Within PET-OMat-S (machine-learned potential), a neutral vacant Zn site in ordered Mg0.75Zn0.25O [Imm2] (32-atom cell, from the pure elements) is found to have a formation energy E_f of 5.03 eV.

Within hybrid DFT (HSE06), a neutral Sb-on-Au antisite defect (8-fold site) in Ca4Au3Sb [I4/mmm] (32-atom cell, from the pure elements) (remark: doubtful: it includes the strain energy of another functional's geometry) is found to have a formation energy E_f of -0.92 eV.